formula & space group & system & theory & remark & planar fault energy [mJ/m²] \\
\hline
SiC & P6_3mc, no. 186 & single Shockley stacking fault (1SSF) (4,2) on the (0001) plane, 6H polytype, Zhdanov numbers counted towards the Si face, with 2×10²⁰ free electrons per cm³ & PBEsol on r2SCAN geometries & not checked against measurements & -8.9 \\